CdMgSSe in Pmm2, no. 25, ε_biax = +0.8% in the (010) plane by PBEsol → atomic volume 25.5 Å3/atom